First-principles data

When MgSiF6 (Pn-3) is calculated with DFT-r2SCAN, the bulk modulus B0 is 41 GPa. When rhombohedral IrCa3LiO6 (#167) is calculated with DFT-HSE06, the calculated direct band gap is 1.48 eV. We ran DFT-r2SCAN on Fe4Ni2Pt (P4/mmm) and found that its enthalpy of formation is -0.16 eV per atom. When monoclinic AlMn2Nb2 (#12) is calculated with DFT-PBEsol (remark: the magnetic order is undecided), the magnetization M is 0.00 μ_B/atom.